First-principles data

When bis(tert-butylimido)bis(dimethylamido)molybdenum adsorbed on a full inhibitor layer of bis(dimethylamino)dimethylsilane (bound by SiMe2(NMe2)2 → SiC4H12N* + C2H6N*; 1.1 per nm²), less one molecule per cell, on clean (100) surface of TiN (in-plane cell area 1.78 nm², pressure of the gas 10 Pa) is calculated with transition-state theory on optB88-vdW//r2SCAN+rVV10 (remark: not checked against measurements; with estimated vibrations), the lg θ_eq for molecular adsorption at 250 °C, with no reactions considered is 0.0.
We ran transition-state theory on optB88-vdW//r2SCAN+rVV10 on 2,2,6,6-tetramethyl-3,5-heptanedione (enol) adsorbed on methylated a-SiO2 (SiOCH model) with 2.8 Si-CH3 and 1.4 OH per nm² (in-plane cell area 1.45 nm², pressure of the gas 10 Pa) (remark: not checked against measurements; one patch of a glass that a learned potential made; the slab may have a lower form) and found that its lg θ_eq for molecular adsorption at 250 °C, with no reactions considered is -2.6.
When MoO2Cl2 adsorbed on a full inhibitor layer of butylphosphonic acid (bound by BuPO3H2 → PC4H10O3* + ½ H2; 5.7 per nm²), less one molecule per cell, on Ru(0001) (clean surface) (in-plane cell area 1.57 nm², pressure of the gas 10 Pa) is calculated with transition-state theory on optB88-vdW//r2SCAN+rVV10 (remark: not checked against measurements; the reference layer relaxed to a lower form; with estimated vibrations), the lg θ_eq for molecular adsorption at 400 °C, with no reactions considered is 0.0.
When Mo(CO)6 adsorbed on a full inhibitor layer of benzotriazole (bound by benzotriazole → C6H5N3*; 2.0 per nm²), less one molecule per cell, on W(110) (clean surface) (in-plane cell area 1.48 nm², pressure of the gas 10 Pa) is calculated with transition-state theory on optB88-vdW//r2SCAN+rVV10 (remark: not checked against measurements; with estimated vibrations), the lg θ_eq for molecular adsorption at 250 °C, with no reactions considered is -9.7.